First-principles data

| Compound | Space group | System | Functional | Remark | Result |
|---|---|---|---|---|---|
| LiAgTaNbO6 | R3 | - | rSCAN | - | E_form -2.47 eV per atom |
| AsP | P-3m1 | at 6 GPa | r2SCAN+D3(BJ) | - | lattice constant a 3.351 Å; lattice parameter c 7.816 Å; density 4.628 g/cc; average distance from each atom to its closest neighbor 2.337 Å; minimum first-shell distance around P 2.337 Å; longest P–neighbour distance in the first coordination sphere 2.337 Å |
| Hf3Zn2In | P4/mmm | - | PET-OMat-S (machine-learned potential) | - | frequency of the lowest Γ-point optical mode (negative values denote imaginary frequencies) 61.43 1/cm |
| Ba3Sr3As2PBr3 | Cm | - | GAM | doubtful: it includes the strain energy of another functional's geometry | mixing energy relative to BaSrPBr and BaSrAsBr in the R3m structure 1.088 meV atom⁻¹ |
| ZrPtGe | F-43m | at 1.5 GPa | PBEsol+SOC | - | calculated E_gap 0.95 eV |
| Ti4Ni3Cu | Pmmm | - | r²SCAN | - | volume per atom 13.6 Å³ per atom |
| Mg4NbSO4 | I4/m | - | r²SCAN | - | calculated E_gap 0.00 eV |
| HfGeO4 | C2/m | - | HSE06 | - | density 6.801 g/cc; average distance from each atom to its closest neighbor 1.832 Å; lattice constant a 12.00 Å; cell parameter along the b axis 3.865 Å; lattice parameter c 7.136 Å; β (conventional cell) 111.6 degrees |